Within PBE, RuCo3Si4 (R3) ((0001)-plane biaxial strain: +3%, cell clamped out of plane) (remark: doubtful) is found to have an energy relative to the unstrained cell of 28.24 meV/atom.

PrCr4In8 (I4/mmm) was studied in PBE, where its lattice constant a equals 10.02 Å and its lattice constant c equals 5.619 Å.